Computed values

Within HSE06, the (010) face of Cu2HgSiSSe3 (space group Cm) (film thickness 8.0 Å) is found to have a computed E_g of 2.00 eV.

Within HSE06@PBE, Cd4SeS2Te (space group Cm) is found to have a computed E_g of 1.17 eV.

Ti2MoGa2 (space group P4/mbm) was studied in PBEsol, where its computed E_g equals 0.00 eV.

Sb3AsSe6 (space group P2_1/m) was studied in HISS, where its computed E_g equals 0.51 eV.

Within PBEsol, the (11-20) face of Na6AsBi (space group P-6m2) (film thickness 5.2 Å) is found to have a computed E_g of 0.30 eV.

The (010) face of Rb4IrO4 (space group C2/m) (film thickness 12.9 Å) was studied in LDA, where its computed E_g equals 0.00 eV.

The (010) face of Co2Pt2Cu (space group Imm2) (film thickness 5.4 Å) was studied in PBEsol, where its computed E_g equals 0.00 eV.

The (010) surface of TaPd2 (space group Immm) (9.6 Å film) was studied in HSE06, where its computed E_g equals 0.00 eV.